- M-phase (P21/c) HfO<sub>2</sub> (001) film with 6 layers of metal ions and vacuum on both sides, 2×1 cell, bare, doped with 1 La for Hf and 1 interstitial H per 53 Å² cell, dopants in the second cation layer: r2SCAN+rVV10 (remark: not checked against measurements; includes a lasting rearrangement of the host; includes a move of the H to the surface) solution energy with chemical potentials set by H<sub>2</sub>O, hexagonal La<sub>2</sub>O<sub>3</sub> and monoclinic HfO<sub>2</sub> 0.254 eV per La, E<sub>vac</sub> offset change vs. undoped film (dopant-side face − far face) -0.22 eV